DFT results

DFT (PBEsol) predicts that tetragonal K2ZrMoO6 in P4/mmm has an electronic density of states near the Fermi level (within about 0.2 eV) of 0.108 states/eV per atom.